Within r2SCAN with spin–orbit coupling, electrons in KCu2NbS4 (Ama2) is found to have a 900 K Seebeck coefficient when doped to 1e+18 carriers per cubic centimeter of -783 uV/K, a 900 K Seebeck coefficient when doped to 1e+19 carriers per cubic centimeter of -585 uV/K, a 900 K Seebeck coefficient when doped to 1e+20 carriers per cubic centimeter of -386 uV/K and a 900 K Seebeck coefficient when doped to 1e+21 carriers per cubic centimeter of -186 uV/K.
Within r2SCAN with spin–orbit coupling, free holes in kesterite AgCuZnSnSe₄ (remark: The undoped crystal's own electrons and holes change the coefficient by 10 μV/K or more up to 10¹⁸ per cm³ at 300 K, up to 10¹⁹ at 600 K and up to 10²⁰ at 900 K, and the second set's often at heavier doping and lower temperature too. Those values, of which some even have their sign reversed, hang on the gap, and on giving electrons and holes the same relaxation time. r2SCAN usually makes a gap too narrow. HSE06 gives these bands a gap of 0.75 eV) is found to have a 900 K Seebeck coefficient when doped to 1e+18 carriers per cubic centimeter of -82 uV/K, a 900 K Seebeck coefficient when doped to 1e+19 carriers per cubic centimeter of -16 uV/K, a 900 K Seebeck coefficient when doped to 1e+20 carriers per cubic centimeter of 269 uV/K and a 900 K Seebeck coefficient when doped to 1e+21 carriers per cubic centimeter of 157 uV/K.